First-principles data

Task: estimate the PET-OMat-S (machine-learned potential) result for HfVZnGa [F222, orthorhombic].
Answer: frequency of the highest optical mode at Γ in the computed cell 232.1 1/cm

Task: estimate the HSE06 result for Lu₂S₃ [P2₁/m, monoclinic].
Answer: frequency of the highest optical mode at Γ in the computed cell 327.1 1/cm

Q: What does HSE06 give for Cs₂NaAsBrCl₅ [I4mm, tetragonal]?
A: The frequency of the highest optical mode at Γ in the computed cell is 261.4 1/cm and the excess enthalpy over a mechanical mixture of Fm3̄m Cs₂NaAsBr₆ and Fm3̄m Cs₂NaAsCl₆ is 3.016 meV per atom.

Task: estimate the PET-MAD-S 1.6 (machine-learned potential) result for K₃BrCl₂F₆ [C2/m, monoclinic].
Answer: frequency of the highest optical mode at Γ in the computed cell 471.0 1/cm

Task: estimate the SG4 result for Si₆C₃Sn₂Ge [Fmm2, orthorhombic] (remark: doubtful: differences from other cells or methods may come from unequal k-meshes, smearings or other settings).
Answer: frequency of the highest optical mode at Γ in the computed cell 700.3 1/cm

Task: estimate the r²SCAN+D3(BJ)-ATM result for CsInCl3 [R-3].
Answer: frequency of the highest optical mode at Γ in the computed cell 260.6 1/cm

Q: What does SevenNet-0 (machine-learned potential) give for VH4O2Br2 [C2/m] (remark: not the ground state; doubtful: it relaxed to a cell whose proportions differ from the given one's by over 8%)?
A: The frequency of the highest optical mode at Γ in the computed cell is 3430 1/cm.

Task: estimate the r2SCAN result for Sc2TiIn3 [P4/mmm] (remark: doubtful: the cells may be in different spin or electronic states, so their differences needn't come from the stated change).
Answer: frequency of the highest optical mode at Γ in the computed cell 249.8 1/cm